Computed values

Q: What does r2SCAN+U give for Ba8Mn8O23 in Amm2, no. 38?
A: The mean atomic volume is 13.7 Å3/atom.

Q: What does r2SCAN+rVV10 give for KSrP3O9 in P-1, no. 2?
A: The mass density is 3.09 g/cc, the ΔE vs. competing phases is 13 meV per atom and the cohesive energy of the solid is 5.46 eV/atom.